Simulation summary

- Rb (Im-3m), +2.4% biaxial strain in the (111) plane, other dimensions held: PBEsol basal-plane ρe-ph at 300 K 18.07 micro-ohm cm, c-axis electron-phonon resistivity at 300 K 16.78 micro-ohm cm, λep 0.204, electronic MFP λe (T = 300 K) 15.28 nm; vs experiment: unstrained Rb (Im-3m): resistivity = 12.8 μΩ cm (293 K), resistivity = 12.5 μΩ cm (DC)
- ordered ZnSe0.5Te0.5 (#115), ε_biax = -1.2% in the (001) plane: MACE-MPA-0 (machine-learned potential) elastic strain energy 1.451 meV per atom, mean in-plane stress σ∥ (positive = tensile) -0.727 GPa